Q: What does the study of a defect (r2SCAN, against HSE06's band edges) give for a Si_{N} center in wurtzite AlN in P6₃mc?
A: The ΔE_f of the defect at midgap under optimal growth conditions for its formation is 6.01 eV, the defect emission peak energy is 2.38 eV and the classical capture barrier is 2.11 eV.